Calculated properties

Task: estimate the PBE result for a (100) slab of AlGaN$_{2}$ (Pca2$_{1}$) (5.5 Å slab).
Answer: surface energy 1.7 J/m^2

Q: What does PET-OMAD-S (machine-learned potential) give for a (11$\bar{2}$0) slab of ReRu (R$\bar{3}$m) (9.5 Å slab)?
A: The surface energy is 3.3 J/m^2.

Task: estimate the rev-vdW-DF2 result for a (110) slab of B2 NiMn (10.3 Å slab) (remark: doubtful: it includes the strain energy of another functional's geometry).
Answer: surface energy 2.0 J/m^2

Q: What does PET-OMat-S (machine-learned potential) give for a (110) slab of OsCoSb$_{4}$ (P2/m) (11.3 Å slab)?
A: The surface energy is 0.8 J/m^2.

Q: What does PET-MAD-S 1.6 (machine-learned potential) give for a (100) slab of GeSc$_{2}$Te$_{4}$ (I$\bar{4}$m2) (5.9 Å slab)?
A: The surface energy is 0.2 J/m^2.

Q: What does PBE give for the (11-20) surface of NiAs-type CrSb (P63/mmc) (3.9 Å film) (remark: doubtful: it includes the strain energy of another functional's geometry)?
A: The surface energy is 0.7 J/m^2.

Task: estimate the PET-OMat-S (machine-learned potential) result for the (11-20) surface of Co2Al (P-3m1) (4.0 Å film).
Answer: surface energy 2.0 J/m^2

Q: What does PBEsol give for a (100) slab of RuO$_{2}$ (P4$_{2}$/mnm) (11.2 Å slab)?
A: The surface energy is 1.7 J/m^2.

Q: What does PBE give for a (110) slab of WGeSi (I4mm) (11.6 Å slab)?
A: The surface energy is 2.0 J/m^2.

Task: estimate the MACE-MPA-0 (machine-learned potential) result for a (111) slab of antifluorite Na$_{2}$Te (4.1 Å slab).
Answer: surface energy 0.2 J/m^2

Q: What does WC give for a (100) slab of PdNiSi$_{2}$ (P2$_{1}$) (13.6 Å slab) (remark: doubtful: it includes the strain energy of another functional's geometry)?
A: The surface energy is 1.3 J/m^2.

Task: estimate the r2SCAN result for a (110) slab of Hf$_{2}$Ni$_{3}$Si$_{4}$ (Cmce) (7.2 Å slab).
Answer: surface energy 2.0 J/m^2

Q: What does PET-OMat-S (machine-learned potential) give for a (100) slab of Ti$_{2}$BC (P2$_{1}$/m) (8.7 Å slab)?
A: The surface energy is 1.6 J/m^2.

Task: estimate the MACE-MPA-0 (machine-learned potential) result for the (11-20) surface of CdGeN2 (P3m1) (4.9 Å film).
Answer: surface energy 0.8 J/m^2

Task: estimate the r2SCAN result for the (001) surface of monoclinic LaTaO4 (P21/c) (7.6 Å film) (remark: doubtful: it includes the strain energy of another functional's geometry).
Answer: surface energy 1.0 J/m^2

Task: estimate the LDA result for a TiZnTe₄(100) slab (P2/m, no. 10) (17.7 Å slab) (remark: doubtful: it includes the strain energy of another functional's geometry).
Answer: surface energy 0.2 J/m^2

Task: estimate the PBE result for a (100) slab of rutile GeO$_{2}$ (8.9 Å slab) (remark: doubtful: it includes the strain energy of another functional's geometry).
Answer: surface energy 0.9 J/m^2

Task: estimate the PBEsol result for the (11-20) surface of trigonal BaSi2 (P-3m1) (4.1 Å film).
Answer: surface energy 0.8 J/m^2

Task: estimate the PBEsol result for a (10$\bar{1}$0) slab of NaBaP (P$\bar{6}$2m) (20.4 Å slab).
Answer: surface energy 0.6 J/m^2

Task: estimate the PBEsol result for a (110) slab of PdPtS$_{2}$ (Pmm2) (6.0 Å slab).
Answer: surface energy 0.7 J/m^2

Task: estimate the PBE result for a (100) slab of Ga$_{2}$Al$_{3}$Sb$_{5}$ (C2) (14.5 Å slab) (remark: doubtful: it includes the strain energy of another functional's geometry).
Answer: surface energy 0.8 J/m^2

Q: What does PBEsol give for a (010) slab of Nb$_{2}$As$_{3}$P (Cm) (8.3 Å slab)?
A: The surface energy is 1.8 J/m^2.

Task: estimate the PBE+D3(BJ) result for a (010) slab of MgZn$_{3}$O$_{4}$ (Amm2) (4.0 Å slab) (remark: doubtful: it includes the strain energy of another functional's geometry).
Answer: surface energy 2.8 J/m^2

Task: estimate the MACE-MPA-0 (machine-learned potential) result for a (110) slab of TiNbGe$_{4}$ (F222) (8.6 Å slab).
Answer: surface energy 1.8 J/m^2